DFT results

## B1 Ba1 F2 Ga1 O3 [P6_3/m]
r²SCAN+rVV10 results
formation energy: -3.10 eV per atom

## Ge1 Hf1 Ir1 Li2 Rh1 Si1 Ti1 [R3m]
r²SCAN results
formation energy: -0.80 eV per atom

## tantalum oxytrifluoride [I4/m]
r²SCAN+rVV10 results
formation energy: -3.40 eV per atom

## In2 S4 Sn1 [Fd-3m]
r²SCAN results
formation energy: -0.58 eV per atom

## Ge1 Th1 [Cmcm]
r²SCAN results
formation energy: -0.80 eV per atom

## O2 S2 Sb4 Se1 Te1 [Cm]
HSE06+D3 results
formation energy: -0.57 eV per atom

## Mg4O [R-3m]
r²SCAN results
formation energy: -0.99 eV per atom

## Ag1 Ge1 O5 Ta1 [C2/c]
r²SCAN results
formation energy: -2.07 eV per atom

## Na3 Sb1 Te3 [P2_13]
r²SCAN+rVV10 results
formation energy: -0.77 eV per atom

## I2 La1 Se4 Sr2 Y2 [P-3m1]
r²SCAN+rVV10 results
formation energy: -2.08 eV per atom

## As1 Be1 [I4/mmm]
r²SCAN results
formation energy: -0.08 eV per atom

## As2 Se1 [C2/m]
rev-vdW-DF2 results
formation energy: 0.01 eV per atom